Computed values

[PET-OMAD-S (machine-learned potential)] Pb2HgS3 (1 0 0) surface (C2/m), 12.0 Å film: surface energy = 0.30 J/m²
[optPBE-vdW] Cs2VOF5 (1 0 0) surface (I4mm), 9.3 Å film (remark: doubtful: it includes the strain energy of another functional's geometry): surface energy = 0.25 J/m²
[PET-MAD-S 1.6 (machine-learned potential)] Be2HgZnTe4 (P3m1), (11-20) surface, 10.4 Å film: surface energy = 0.18 J/m²
[r²SCAN] PtCu4 (1 1 0) surface (I4/mmm), 7.7 Å film: surface energy = 1.81 J/m²
[r²SCAN] Cu2GeS2Te (1 0 0) surface (Imm2), 3.9 Å film: surface energy = 0.33 J/m²
[GGA-PBEsol] Hf4AuGaN2 (11-20) surface (P-6m2), 6.4 Å film: surface energy = 2.09 J/m²
[PET-OMat-S (machine-learned potential)] Zr3Nb2N5 (1 0 0) surface (C2/m), 18.4 Å film: surface energy = 2.14 J/m²
[HSE] Sn5Se6 (0 1 0) surface (C2/m), 6.1 Å film (remark: doubtful: it includes the strain energy of another functional's geometry): surface energy = 0.54 J/m²
[SevenNet-0 (machine-learned potential)] HfPdAs (10-10) surface (P-62m), 5.7 Å film: surface energy = 1.15 J/m²
[GGA-PBEsol] HgBi2 (10-11) surface (P-3m1), 9.4 Å film: surface energy = 0.32 J/m²
[r2SCAN+rVV10] ordered Cs0.5Li0.5I (0 0 1) surface (P4/nmm), 10.5 Å film (remark: doubtful: it includes the strain energy of another functional's geometry): surface energy = 0.12 J/m²
[HSE] ordered Cd0.6Zn0.4S (1 0 0) surface (C2), 8.9 Å film: surface energy = 0.83 J/m²
[mBEEF] AuO (0 0 1) surface (C2/c), 7.7 Å film (remark: doubtful: it includes the strain energy of another functional's geometry): surface energy = 1.06 J/m²
[GGA-PBEsol] TaMnFeSn (1 1 0) surface (F-43m), 12.9 Å film (remark: doubtful): surface energy = 2.19 J/m²
[SOGGA] BaWO4 (barium tungstate) (P2_1/m), (0 0 1) surface plane, 21.8 Å film (remark: doubtful: it includes the strain energy of another functional's geometry): surface energy = 0.38 J/m²
[SevenNet-0 (machine-learned potential)] Co2Ni2Cu3 (0001) surface (R-3m), 14.3 Å film: surface energy = 1.80 J/m²